First-principles data

According to AM05, the I_{Te} defect in tetragonal MgLi2GeTe4 (I-4) (1-in-16 replacement) (remark: doubtful: it includes the strain energy of another functional's geometry) has a substitution energy E_sub of -0.08 eV.